crystal, symmetry, functional, result
Y2AgKF8, "Pmmm, #47", r2SCAN, "occupation n_3p per K atom 6.0; potassium 3p band centre (filled states only, valence band top at zero) -10.94 eV; occupation n_4d per Ag atom 10; silver 4d band centre (filled states only, valence band top at zero) -0.42 eV; occupation n_4d per Y atom 0.9; yttrium 4d band centre (filled states only, valence band top at zero) -4.34 eV"
RhNb, "Pmma, #51", r2SCAN, occupation n_4d per Nb atom 4.1; occupied Nb 4d band center relative to the Fermi level -2.54 eV; occupation n_4d per Rh atom 8.2; occupied Rh 4d band center relative to the Fermi level -3.09 eV
InAu2Ho2, "P4/mbm, #127", r2SCAN, occupation n_5p per In atom 2.4; occupied In 5p band center relative to the Fermi level -2.37 eV
Y2AgGa, Amm2, r2SCAN, occupation n_4d per Y atom 2.0; occupied Y 4d band center relative to the Fermi level -1.74 eV; occupation n_4d per Ag atom 9.7; occupied Ag 4d band center relative to the Fermi level -5.34 eV; occupation n_4s per Ga atom 1.2; occupied Ga 4s band center relative to the Fermi level -6.25 eV
Ti3Mn3Sb2O16, "P1, #1", r2SCAN+U, "occupation n_5p per Sb atom 1.0; antimony 5p band centre (filled states only, valence band top at zero) -5.92 eV; occupation n_2p per O atom 4.9; oxygen 2p band centre (filled states only, valence band top at zero) -3.71 eV"
RaNpS3, Pnma, r2SCAN+rVV10, "occupation n_6d per Np atom 2.4; occupation n_5f per Np atom 3.9; neptunium 5f band centre (filled states only, valence band top at zero) -0.96 eV; occupation n_3p per S atom 4.7; sulfur 3p band centre (filled states only, valence band top at zero) -2.20 eV"
PtPbF6, "R-3m, #166", r2SCAN, "occupation n_2p per F atom 5.5; fluorine 2p band centre (filled states only, valence band top at zero) -3.62 eV"
ZnAuZr4, "P4/mmm, #123", r2SCAN, occupation n_4d per Zr atom 3.2; occupied Zr 4d band center relative to the Fermi level -1.63 eV; occupation n_5d per Au atom 9.5; occupied Au 5d band center relative to the Fermi level -5.35 eV; occupation n_3d per Zn atom 9.9; occupied Zn 3d band center relative to the Fermi level -7.34 eV
Ga5Pd2La, "Immm, #71", r2SCAN, occupation n_4s per Ga atom 1.1; occupied Ga 4s band center relative to the Fermi level -6.68 eV; occupation n_4p per Ga atom 2.0; occupied Ga 4p band center relative to the Fermi level -3.68 eV
Ga3PtHf4, "Pmm2, #25", r2SCAN, occupation n_4p per Ga atom 2.5; occupied Ga 4p band center relative to the Fermi level -2.83 eV
Zr3Mn2Ag, P4/mmm, r2SCAN, occupation n_4d per Zr atom 3.3; occupied Zr 4d band center relative to the Fermi level -1.75 eV; occupation n_3d per Mn atom 5.5; occupied Mn 3d band center relative to the Fermi level -2.88 eV; occupation n_4d per Ag atom 9.7; occupied Ag 4d band center relative to the Fermi level -5.28 eV
CaBa3S4, "P4/mmm, #123", r2SCAN+rVV10, "occupation n_5p per Ba atom 6.0; barium 5p band centre (filled states only, valence band top at zero) -11.46 eV; occupation n_3p per S atom 5.5; sulfur 3p band centre (filled states only, valence band top at zero) -0.93 eV"
Sr2PO4Cl, "Pbcm, #57", r2SCAN, "occupation n_3p per P atom 1.0; phosphorus 3p band centre (filled states only, valence band top at zero) -4.62 eV; occupation n_2p per O atom 5.1; oxygen 2p band centre (filled states only, valence band top at zero) -2.27 eV; occupation n_3p per Cl atom 5.8; chlorine 3p band centre (filled states only, valence band top at zero) -1.39 eV"
MoTiGe4, "C2/m, #12", r2SCAN, occupation n_3d per Ti atom 3.0; occupied Ti 3d band center relative to the Fermi level -1.51 eV; occupation n_4d per Mo atom 5.5; occupied Mo 4d band center relative to the Fermi level -2.27 eV; occupation n_4s per Ge atom 1.4; occupied Ge 4s band center relative to the Fermi level -8.32 eV
Hg2SrCs2I6, "C2/m, #12", r2SCAN+rVV10, "occupation n_5p per Cs atom 6.0; cesium 5p band centre (filled states only, valence band top at zero) -8.04 eV; occupation n_5d per Hg atom 10; mercury 5d band centre (filled states only, valence band top at zero) -6.25 eV; occupation n_5p per I atom 5.7; iodine 5p band centre (filled states only, valence band top at zero) -1.68 eV"
ReMgSr2N4, "P2_1/m, #11", r2SCAN, occupation n_5d per Re atom 4.5; occupied Re 5d band center relative to the Fermi level -6.55 eV; occupation n_2p per N atom 4.5; occupied N 2p band center relative to the Fermi level -4.97 eV
Cs2Mo2O5(HAsO4)2·H2O, "P-1, #2", r2SCAN, "occupation n_4s per As atom 0.5; arsenic 4s band centre (filled states only, valence band top at zero) -8.44 eV; occupation n_4p per As atom 1.2; arsenic 4p band centre (filled states only, valence band top at zero) -4.46 eV; occupation n_2p per O atom 4.9; oxygen 2p band centre (filled states only, valence band top at zero) -2.00 eV"
Sn2CuCoHf2, "P3m1, #156", r2SCAN, occupation n_5s per Sn atom 1.3; occupied Sn 5s band center relative to the Fermi level -8.77 eV; occupation n_5p per Sn atom 3.2; occupied Sn 5p band center relative to the Fermi level -3.68 eV
MgFrSb, "P4/nmm, #129", r2SCAN+rVV10, "occupation n_5s per Sb atom 1.8; antimony 5s band centre (filled states only, valence band top at zero) -8.32 eV; occupation n_5p per Sb atom 4.9; antimony 5p band centre (filled states only, valence band top at zero) -1.38 eV"
AgSc6Te2, "P-62m, #189", r2SCAN, occupation n_5p per Te atom 4.5; occupied Te 5p band center relative to the Fermi level -4.61 eV
C12H14N2O7S, "P-1, #2", r2SCAN+rVV10, "occupation n_2p per N atom 3.7; nitrogen 2p band centre (filled states only, valence band top at zero) -6.40 eV; occupation n_3p per S atom 1.5; sulfur 3p band centre (filled states only, valence band top at zero) -7.51 eV"
Zn2O2F4, "C2/m, #12", r2SCAN+rVV10, "occupation n_3d per Zn atom 10; zinc 3d band centre (filled states only, valence band top at zero) -4.65 eV; occupation n_2p per O atom 3.7; oxygen 2p band centre (filled states only, valence band top at zero) -4.72 eV; occupation n_2p per F atom 5.8; fluorine 2p band centre (filled states only, valence band top at zero) -4.37 eV"
Ba2CuAu3Bi4, P-4m2, r2SCAN+rVV10, occupation n_5p per Ba atom 6.0; occupied Ba 5p band center relative to the Fermi level -14.07 eV; occupation n_3d per Cu atom 9.8; occupied Cu 3d band center relative to the Fermi level -2.68 eV; occupation n_5d per Au atom 9.7; occupied Au 5d band center relative to the Fermi level -4.80 eV
rubidium selenate (Rb2SeO4), "Pnma, #62", r2SCAN, "occupation n_4p per Rb atom 6.0; rubidium 4p band centre (filled states only, valence band top at zero) -8.27 eV; occupation n_4p per Se atom 1.4; selenium 4p band centre (filled states only, valence band top at zero) -4.68 eV; occupation n_2p per O atom 5.0; oxygen 2p band centre (filled states only, valence band top at zero) -1.63 eV"
Ag2BaSbAs, "P4/nmm, #129", r2SCAN+rVV10, occupation n_5p per Ba atom 6.0; occupied Ba 5p band center relative to the Fermi level -13.51 eV; occupation n_4d per Ag atom 9.8; occupied Ag 4d band center relative to the Fermi level -4.87 eV; occupation n_5s per Sb atom 1.7; occupied Sb 5s band center relative to the Fermi level -9.30 eV
LuNiP, P63/mmc, r2SCAN, occupation n_5d per Lu atom 2.3; occupation n_4f per Lu atom 14; occupied Lu 4f band center relative to the Fermi level -4.82 eV; occupation n_3d per Ni atom 8.9; occupied Ni 3d band center relative to the Fermi level -2.20 eV; occupation n_3p per P atom 3.9
SrAs2Se4, P1, r2SCAN+rVV10, "occupation n_4s per As atom 1.8; arsenic 4s band centre (filled states only, valence band top at zero) -10.50 eV; occupation n_4p per As atom 2.9; occupation n_4p per Se atom 4.6; selenium 4p band centre (filled states only, valence band top at zero) -2.25 eV"
Pt3Co2V, "Cmmm, #65", r2SCAN, occupation n_3d per V atom 3.8; occupied V 3d band center relative to the Fermi level -2.47 eV; occupation n_3d per Co atom 7.6; occupied Co 3d band center relative to the Fermi level -2.73 eV; occupation n_5d per Pt atom 8.9; occupied Pt 5d band center relative to the Fermi level -4.13 eV
Os2As3P, "Pm, #6", r2SCAN, "occupation n_5d per Os atom 7.1; osmium 5d band centre (filled states only, valence band top at zero) -2.63 eV; occupation n_4s per As atom 1.6; arsenic 4s band centre (filled states only, valence band top at zero) -11.11 eV; occupation n_4p per As atom 3.3; arsenic 4p band centre (filled states only, valence band top at zero) -3.73 eV"
Ga3Hf10Sb3, "P-62m, #189", r2SCAN, occupation n_5d per Hf atom 3.1; occupied Hf 5d band center relative to the Fermi level -2.12 eV; occupation n_4s per Ga atom 1.1; occupied Ga 4s band center relative to the Fermi level -6.87 eV; occupation n_4p per Ga atom 2.6; occupied Ga 4p band center relative to the Fermi level -2.54 eV
ZrPdCuAl, F-43m, r2SCAN, occupation n_3p per Al atom 2.6; occupied Al 3p band center relative to the Fermi level -2.97 eV
aluminum iodide (AlI3), "P2_1/c, #14", r2SCAN+rVV10, "occupation n_3p per Al atom 1.7; occupation n_5p per I atom 5.2; iodine 5p band centre (filled states only, valence band top at zero) -1.55 eV"